1. WH (tungsten monohydride) (P6₃/mmc, no. 194), -1.5% (0001) biaxial strain: DFT (r2SCAN) density of states within about 0.2 eV of the Fermi level 0.326 states/eV per atom, mean Fermi velocity 4.983 10⁵ m/s, energy relative to the unstrained cell 7.419 meV/atom, mean in-plane stress, positive in tension -8.992 GPa